Calculated properties

crystal  case  theory  result
first transition state in the aqueous cleavage of the Ge-O bond of Ge(OH)F2-OSiH3 (a cluster model of SiGe's oxide) by F⁻  3 further explicit waters, etchant at 1 mol/L, associative path; at this point: Ge-O forms  ωB97M-V/SMD//B3LYP-D4  Ge-O Wiberg bond order (bond to the leaving group) 0.79; intrinsic atomic orbital partial charge on the central germanium atom 1.90 e; q_IAO(leaving O) -0.97 e
TS1 for Ge-O cleavage of Ge(OGeH3)2(OH)-OGeH3 (GeO2 cluster model) by aqueous F⁻  3 further explicit waters, etchant at 1 mol/L, associative path; at this point: Ge-F forms  ωB97M-V/SMD//B3LYP-D4  Ge-O Wiberg bond order (bond to the leaving group) 0.72; intrinsic atomic orbital partial charge on the central germanium atom 1.71 e; q_IAO(leaving O) -0.96 e; Ge-F WBO (bond being formed) 0.14